Calculated properties

Compound & Space group & Case & Functional & Transition-state energy for splitting H2O by a learned potential, which relaxed the structures [eV] & Adsorption energy of whole H2O by a learned potential, which relaxed the structures [eV] & Energy of H2O's fragments side by side by a learned potential, which relaxed the structures [eV] \\
\hline
TaW3B4 & Amm2 & (001) surface & PET-MAD & 0.13 & -0.80 & -0.73 \\
Pt$_5$Au (100) surface & P4/mmm & - & PET-MAD & 0.05 & -0.66 & -0.08 \\